DFT results

Crystal & Functional & Remark & ΔrH(298 K) [kJ/mol] \\
\hline
gas-phase reaction GeCl3(NEtMe) → GeHCl3 + MeN=CHMe & r2SCAN-D4//PBE0-D3(BJ) & not checked against measurements & 96.7 \\